Q: What does r²SCAN+rVV10 give for initially bare Si-Co-Si-trilayer-terminated CoSi2(111) after adsorption of 8.2 I per nm² (1.10 nm² cell)?
A: The work function is 4.08 eV and the change in work function from the unmodified surface is -1.25 eV.

Task: estimate the rev-vdW-DF2 result for the Si2H6/NiSi(111) adsorption system (Ni/Si-terminated, 1.7 CH2CHCH2/nm² preadsorbed) (1.16 nm² cell) (remark: an adsorbed state may be short-lived; it may split as it lands).
Answer: net Bader charge on the adsorbate -0.05 e, work function change on adsorption 0.00 eV and highest harmonic wavenumber of the adsorbate 2158 cm-1

Q: What does r²SCAN ΔSCF on HSE06 geometries give for an O atom (bonded to 3 Zr at 1.97 to 2.17 Å; 3.3 Å from the defect's centre; 1.5 Å into the amorphous ZrO2 from the interface) at an O vacancy (charge 0; 2.8 Å into the amorphous ZrO2 from the interface) in a stack of a-ZrO2 on a-SiO2 (remark: atoms' shifts narrowly missed their lab check; one small model of the interface; includes a wider rearrangement of the stack; atoms move off their sites)?
A: The core-level O 1s binding-energy shift (relative to the same atom without the defect) is 0.46 eV.

Task: estimate the harmonic transition-state theory on optB88-vdW//rev-vdW-DF2 result for the reaction Ti(CH3)2Cp2* → Ti(CH3)2(Cp)* + (Cp)* on Si-terminated C54-TiSi2(111) precovered with 5.5 I per nm² (1.82 nm² cell) (remark: the same calculation in rev-vdW-DF2 missed its lab check on clean surfaces' barriers; DFT didn't follow the whole path; may be too fast, as any rise to the separated fragments isn't counted).
Answer: log10 of the reaction probability per collision from the gas (300 °C, if the layer doesn't block it) -10.7

Task: estimate the HSE06 (relaxed in HSE06) result for F_O in a-In2O3 (at an O site originally bonded to In at 2.12 Å, In at 2.15 Å, In at 2.17 Å, In at 2.47 Å) (remark: a learned potential made the glass; not checked against measurements; one site in one model; includes a lasting rearrangement of the glass).
Answer: Fermi level, counted upwards from the conduction band minimum, at which the ion takes two electrons and parts into a neutral O vacancy and a distant ion (charge +1) 0.78 eV

Q: What does transition-state theory on r²SCAN+rVV10 give for a single Sb atom adsorbed on clean NiAl(110) (remark: this method missed its lab check on barriers)?
A: The rate per path of hopping in the easiest direction (25 °C) is 1700 s⁻¹, the rate per path of hopping in the easiest direction (100 °C) is 120000 s⁻¹, the rate per path of hopping in the easiest direction (250 °C) is 1.5e+07 s⁻¹ and the rate per path of hopping in the easiest direction (400 °C) is 2.2e+08 s⁻¹.

Task: estimate the rev-vdW-DF2//r²SCAN+rVV10 result for the reaction Zr* + 2 GaCl3(g) → [2 Ga in Zr's place, with 2 Cl adsorbed]* + ZrCl4(g) at a top Zr atom (originally bonded to 6 O) on clean monoclinic ZrO2(-111) surface (1.33 nm² cell) (remark: not checked against measurements).
Answer: reaction energy of the conversion -0.52 eV

Q: What does RPBE give for Nb migration along the fcc Ir Σ11 (113)[1-10] symmetric tilt GB (remark: the same calculation in r2SCAN missed its lab check)?
A: The segregation energy from its most stable site in bulk Ir (negative if bound) is -0.09 eV.